Simulation summary

[RPBE] Cu migration in bulk Ir (remark: the same calculation in r2SCAN missed its lab check): energy of substitutional Cu relative to the lowest-energy Cu configuration there = 0.00 eV, energy of the Cu–vacancy complex on Ir sites above the most stable Cu configuration there = 1.57 eV
[rev-vdW-DF2] Zr(cyclo[C(CH3)CHCCHCH]) adsorbed on Al-terminated D023-ZrAl3(110) (remark: this method missed its lab check): energy of formation from Zr(s), CH₄(g) and H₂(g) = 4.75 eV
[HISS] N vacancy decorated with 2 H atoms in the interfacial region of Si₃N₄ on the polar faces of Al₀.₂₅Ga₀.₇₅N, 1.2 Å into a-Si₃N₄ from interface 1, where Si₃N₄ meets the metal-polar (0001) face of Al₀.₂₅Ga₀.₇₅N (remark: one site in one model; not checked against measurements): EB (positive = exothermic binding) from 2 atomic H, same charge +2 on both sides of the reaction = 5.80 eV, EB (positive = exothermic binding) from 2 atomic H, same charge +1 on both sides of the reaction = 5.68 eV, EB (positive = exothermic binding) from 2 atomic H, same charge 0 on both sides of the reaction = 4.55 eV, EB (positive = exothermic binding) from 2 atomic H, same charge -1 on both sides of the reaction = 4.59 eV, binding energy w.r.t. 2 gas-phase H atoms (positive when bound), mid-gap Fermi level of Al₀.₂₅Ga₀.₇₅N = 5.68 eV, binding energy relative to 2 free H atoms (positive if bound), Fermi level at the CBM of Al₀.₂₅Ga₀.₇₅N = 4.59 eV
[transition-state theory on RPBE//r²SCAN+rVV10] otherwise clean Ge(001)-2×1, reaction H* + H* → H2(g) (recombinative desorption) at facing atoms of two dimer rows (Ge-H and Sn-H), 2.56 nm² cell (remark: r2SCAN+rVV10 missed its lab check on barriers): log10 of k in 1/s for the activated step at a temperature of 300 °C = 3.0, log10 of k in 1/s for the activated step at a temperature of 400 °C = 4.6, log10 of k in 1/s for the activated step at a temperature of 500 °C = 5.7